First-principles data

Task: estimate the RPBE//r²SCAN+rVV10 result for the removal of one surface atom as GeH2(g) on Si0.5Ge0.5(100)-(2×1) with one H per dimer atom, after taking up 4.9 HF per nm² (1.23 nm² supercell) (remark: not checked against measurements; a rebuilt layer, which a real surface needn't reach; an upper bound; one random arrangement of the alloy).
Answer: energy of removal at the most favourable site found, using surface ligands where any are needed 1.93 eV

Task: estimate the PBE0-D3(BJ)//ωB97X-D3(BJ) result for the reaction TaCl4(O2CH)(g) → TaCl4(g) + O2CH(g) (remark: not checked against measurements).
Answer: bond cleavage energy at 0 K 4.06 eV

Q: What does scalar-relativistic PBE0 give for an isolated S⁰–Sn⁰ atom pair (lowest state found, referenced to the free atoms) (remark: not checked against measurements)?
A: The V(r = 0.6 Å) is 864.3 eV, the V(r = 0.7 Å) is 518.9 eV, the V(r = 0.8 Å) is 312.1 eV, the V(r = 0.9 Å) is 193.8 eV, the V(r = 1 Å) is 124.6 eV and the V(r = 1.1 Å) is 81.99 eV.

Q: What does PBEsol + Boltzmann transport with a constant mean free path give for CuPSiZr [P4/nmm, no. 129] (after r2SCAN structural relaxation) (remark: not checked against measurements)?
A: The orbital MR (B ⊥ I, Bλ = 100 T nm, three-axis average) is 2.5 %, the orbital MR (B ⊥ I, Bλ = 1000 T nm, three-axis average) is 95 %, the longitudinal orbital MR ratio [ρ(B) − ρ(0)]/ρ(0) at Bℓ = 100 T nm, three-axis mean is 1.6 % and the longitudinal orbital MR ratio [ρ(B) − ρ(0)]/ρ(0) at Bℓ = 1000 T nm, three-axis mean is 58 %.

Q: What does DD-r²SCAN give for a defect pair of a hafnium-for-silicon substitution and interstitial hydrogen in quartz (O2Si) [P3_221, no. 154] (M_tot = 0 μ_B at q = +1, M_tot = 1 μ_B at q = 0) (remark: one charge is never the lowest (negative U))?
A: The (+1/0) defect level above the top of the valence band is 7.42 eV and the (+1/0) defect level below the bottom of the conduction band is 3.16 eV.

Q: What does r²SCAN + Boltzmann transport with electron-phonon scattering give for MnP-type GeRh (lattice parameters b < a < c) (remark: this method missed its lab check)?
A: The electron-phonon resistivity at 295 K along [100] is 117 μΩ-cm, the b-axis phonon-limited resistivity at 295 K is 21.7 μΩ-cm, the ρc(295 K), phonon-limited is 65.9 μΩ-cm, the phonon-limited ρ (295 K, from direction-averaged σ) is 43.0 μΩ-cm and the EMFP at 295 K (ρλ product / phonon-limited resistivity) is 3.05 nm.

Q: What does PBEsol ΔSCF on r²SCAN+rVV10 geometries give for a C atom (in C7H9Ru; bonded to 3 C and Ru) of the adsorbed product of the step Ru(EtCp)2 → Ru(EtCp)* + EtCp* on Ru(0001) surface with a 1/4 ML p(2×2) oxygen adlayer in hcp hollow sites (adsorbed at an areal density of 0.99/nm²) (remark: its lab check passed, but had no case like this; the product may have lower forms)?
A: The C 1s binding energy (referenced to the Fermi level, calibrated to one measured line) is 284.97 eV.

Q: What does r²SCAN+rVV10 give for antipolar orthorhombic (Pbca) HfO2 with Ca on 3.12% of the cation sites and compensating vacancies on 1.56% of the O sites (clamped to the polar phase's (001) plane at +1% biaxial strain, in its own lowest orientation, one quasi-random Hf31CaO63 cell) (remark: not checked against measurements)?
A: The relative energy with respect to the ferroelectric Pca2_1 film is -22.1 meV per formula unit.

Task: estimate the r²SCAN+rVV10 result for MeNH2 adsorbed on hydroxylated monoclinic HfO2(-111), with 2.3 terminal OH and 2.3 bridging OH per nm² (coverage 0.76 × 10¹⁴ cm⁻², molecular state).
Answer: adsorbate net charge from Bader analysis 0.07 e and adsorption-induced change in vacuum level, ΔE_vac -0.45 eV

Task: estimate the ωB97M-V//ωB97X-D3(BJ) result for gas-phase elimination of atomic chlorine from SiCl(NH3)⁺ yielding Si(NH3)⁺ (remark: not checked against measurements).
Answer: energy of dissociation at 0 K 4.66 eV

Task: estimate the r²SCAN ΔSCF on r²SCAN+rVV10 geometries result for a surface Ni atom (bonded to H and 4 Si, and to Al of the adsorbate; 0.2 Å above the adsorbate-free surface's top heavy atom) beside intact adsorbed AlH3(NMe3) on bare (010) surface of NiSi (space group Pnma, b < a and b < c) (adsorbed at an areal density of 0.89/nm²) (remark: its lab check passed, but had no case like this; the thin slab distorts; the surface is metastable, as it has a lower form; at best metastable, as a reacted form is lower).
Answer: ΔBE(Ni 2p3/2) vs. the substrate peak -0.29 eV, initial-state Ni 2p3/2 chemical shift referenced to the substrate signal -0.30 eV and final-state contribution to the Ni 2p3/2 core-level shift relative to the substrate peak 0.01 eV

Task: estimate the transition-state theory on HSE06-D3(BJ)//r²SCAN+rVV10 result for the reaction [C5H7O2]* + Hf(NMe2)4 → NMe2* + [C5H7O2]Hf(NMe2)3* (Hf(NMe2)4 = tetrakis(dimethylamido)hafnium) at a full inhibitor layer of acetylacetone (enol) (bound by Hacac + OH* → C5H7O2* + H2O; 3.6 per nm²) on a-Al2O3 with an OH site density of 7.2 sites/nm² (1.11 nm² supercell, gas pressure 10 Pa) (remark: not checked against measurements; a higher saddle may lie on the way; from a constrained structure, not a true saddle; one patch of a glass that a learned potential made; the slab has a lower form; with estimated vibrations).
Answer: lg(k/s⁻¹) for the reaction starting from the adsorbed state, 250 °C -3.6